Crystal  Symmetry  Case  Functional  Remark  Result
trigonal ordered In₀.₂₅Al₀.₇₅N  P3m1, trigonal  uniaxially strained by -3.6% along [0001], zero transverse strain  PET-OMat-S (machine-learned potential)  without LO-TO splitting  highest phonon wavenumber at q = 0 (without LO–TO splitting) 833 cm-1
rhombohedral Cl1 Mg2 P1  R3m, rhombohedral  +2.4% biaxial strain parallel to (0001), zero out-of-plane strain  HSE06@PBE  -  calculated bandgap 1.0 eV